Calculated properties

PBEsol run on amorphous SiO2 surface carrying 4.1 × 10¹⁴ OH/cm², band of the rock of CH2 bonded to C and N (mixed with the rock of CH3 bonded to C; one mode per cell) at the reacting site after the step (O)2Hf(NEtMe)2* + H2O → (O)2Hf(NEtMe)(OH)* + HNEtMe (earlier: Hf(NEtMe)4 binds at O-H and loses NEtMe as HNEtMe, then the grafted group loses NEtMe as HNEtMe to another O-H), in-plane cell area of 1.5 nm² (remark: not checked against measurements; one small patch, and a learned potential made the glass; the product may have lower forms; rough, from few k-points) finished: per-cell infrared absorption intensity summed over x and y in the surface plane = 6.5 km/mol